Computed values

1. reaction MoCp2Cl2* → MoCpCl2* + (Cp)* on Mo(110) precovered with 11.4 H per nm², in-plane cell area 1.75 nm²: harmonic transition-state theory on rev-vdW-DF2 (remark: this method missed its lab check on clean surfaces' barriers; any barrier to entering the layer is left out; DFT didn't follow the whole path; may be too fast, as any rise to the separated fragments isn't counted) base-10 logarithm of the reaction probability per incident gas molecule at 300 °C, if not blocked by the layer 0.0
2. the reaction SiH3N(CH3)2* → SiH2N(CH3)2* + H* on Co/Si-terminated CoSi(100) precovered with 2.6 acac per nm², 1.56 nm² cell, acac: acetylacetonate: harmonic transition-state theory on optB88-vdW//rev-vdW-DF2 (remark: the same calculation in rev-vdW-DF2 missed its lab check on clean surfaces' barriers; any barrier to entering the layer is left out; may be too fast, as any rise to the separated fragments isn't counted) base-10 logarithm of the reaction probability per incident gas molecule at 300 °C, if not blocked by the layer -3.7
3. reaction Ru(chd)(CO)3* → Ru(chd)(CO)2* + CO* on Ru(10-15) precovered with 5.9 CO per nm², 1.69 nm² cell, chd: 1,3-cyclohexadiene: harmonic transition-state theory on r2SCAN+rVV10//rev-vdW-DF2 (remark: the same calculation in rev-vdW-DF2 missed its lab check on clean surfaces' barriers; any barrier to entering the layer is left out; may be too fast, as any rise to the separated fragments isn't counted) base-10 logarithm of the reaction probability per incident gas molecule at 300 °C, if not blocked by the layer 0.0
4. Ti(CH₃)Cl₃* → Ti(CH₂)Cl₃* + H* over Si-terminated C54-TiSi₂(111) in the presence of 17.6 H per nm², in-plane cell area 1.36 nm²: harmonic transition-state theory on rev-vdW-DF2 (remark: this method missed its lab check on clean surfaces' barriers; the layer has a lower arrangement that the search missed; the surface itself rearranges; the layer rearranges into a higher form than its reference, and a lower one may exist; the search may have missed a lower arrangement of the layer; may include a further rebuilding of the surface; may be too fast, as any rise to the separated fragments isn't counted) base-10 logarithm of the reaction probability per incident gas molecule at 300 °C, if not blocked by the layer -12.5
5. elementary step Mo(C₆H₆)₂* → Mo(C₆H₆)* + C₆H₆* on the Si-terminated tetragonal MoSi₂(112) slab bearing 6.1 Cl per nm², in-plane cell area 1.65 nm²: harmonic transition-state theory on rev-vdW-DF2 (remark: this method missed its lab check on clean surfaces' barriers; the barrier may be too high, as the path starts above the reactants' lowest state; the surface itself rearranges; the layer rearranges into a higher form than its reference, and a lower one may exist; the search may have missed a lower arrangement of the layer; may include a further rebuilding of the surface; only an estimate, as no saddle converged; may be too fast, as any rise to the separated fragments isn't counted) base-10 logarithm of the reaction probability per incident gas molecule at 300 °C, if not blocked by the layer -15.9
6. HCOOH* dissociation into CHOH* + O* on the Ir(211) surface at an acac coverage of 1.6 nm⁻², 1.82 nm² cell, acac: acetylacetonate: harmonic transition-state theory on RPBE//rev-vdW-DF2 (remark: the layer has a lower arrangement that the search missed; counts from the reactant's rearranged layer; the top may be too high, as its layer is in a higher form than the reactant's; the search may have missed a lower arrangement of the layer; any barrier to entering the layer is left out) base-10 logarithm of the reaction probability per incident gas molecule at 300 °C, if not blocked by the layer -9.7
7. the reaction SiH3CH3* → CH3* + SiH3* on Si-terminated MnP-type RhSi(011) (axes b < a < c) precovered with 10.1 F per nm², 1.58 nm² cell: harmonic transition-state theory on RPBE//rev-vdW-DF2 (remark: the layer has a lower arrangement that the search missed; the saddle has no imaginary mode on a rigid slab; the surface itself rearranges; counts from the reactant's rearranged layer; the top may be too high, as its layer is in a higher form than the reactant's; may include a further rebuilding of the surface) base-10 logarithm of the reaction probability per incident gas molecule at 300 °C, if not blocked by the layer -22.8
8. SiHCl₃* → SiHCl₂* + Cl* step on TaSi₂(101̄2) with Si termination and 7.9 Cl per nm² preadsorbed, in-plane cell area 1.53 nm²: harmonic transition-state theory on optB88-vdW//rev-vdW-DF2 (remark: the same calculation in rev-vdW-DF2 missed its lab check on clean surfaces' barriers; the layer has a lower arrangement that the search missed; the surface itself rearranges; counts from the reactant's rearranged layer; the top may be too high, as its layer is in a higher form than the reactant's; may include a further rebuilding of the surface; may be too fast, as any rise to the separated fragments isn't counted) base-10 logarithm of the reaction probability per incident gas molecule at 300 °C, if not blocked by the layer -16.7
9. the reaction Rh(EtCp)(cod)* → Rh(cyclo[CCH2CH2CHCHCH2CH2CH])(EtCp)* + H* on Rh(211) precovered with 7.9 NH per nm², 1.78 nm² cell, cod: 1,5-cyclooctadiene: harmonic transition-state theory on r2SCAN+rVV10//rev-vdW-DF2 (remark: the same calculation in rev-vdW-DF2 missed its lab check on clean surfaces' barriers; any barrier to entering the layer is left out; the slab's lower magnetic state isn't used; may be too fast, as any rise to the separated fragments isn't counted) base-10 logarithm of the reaction probability per incident gas molecule at 300 °C, if not blocked by the layer 0.0
10. reaction SiH3CH3* → CH3* + SiH3* on Ru/Si-terminated CsCl-type RuSi(110) precovered with 8.2 CH3 per nm², in-plane cell area 0.97 nm²: harmonic transition-state theory on optB88-vdW//rev-vdW-DF2 (remark: the same calculation in rev-vdW-DF2 missed its lab check on clean surfaces' barriers; the saddle has no imaginary mode on a rigid slab; the surface itself rearranges; the layer rearranges into a higher form than its reference, and a lower one may exist; the saddle is mainly another motion than the bond's breaking) base-10 logarithm of the reaction probability per incident gas molecule at 300 °C, if not blocked by the layer -22.6
11. the reaction SiH3Cl* → SiH3* + Cl* on Si-terminated CoSi2(111) precovered with 3.4 acac per nm², 1.49 nm² cell, acac: acetylacetonate: harmonic transition-state theory on RPBE//rev-vdW-DF2 (remark: the layer has a lower arrangement that the search missed; the surface itself rearranges; the layer rearranges into a higher form than its reference, and a lower one may exist; only an estimate, as no saddle converged) base-10 logarithm of the reaction probability per incident gas molecule at 300 °C, if not blocked by the layer -19.1
12. the reaction HF* → F* + H* on Si-terminated NbSi2(10-12) precovered with 16.3 F per nm², 1.53 nm² cell: harmonic transition-state theory on r2SCAN+rVV10//rev-vdW-DF2 (remark: the same calculation in rev-vdW-DF2 missed its lab check on clean surfaces' barriers; the layer has a lower arrangement that the search missed; the barrier may be too high, as the path starts above the reactants' lowest state; the surface itself rearranges; the layer rearranges into a higher form than its reference, and a lower one may exist; may include a further rebuilding of the surface) base-10 logarithm of the reaction probability per incident gas molecule at 300 °C, if not blocked by the layer -10.4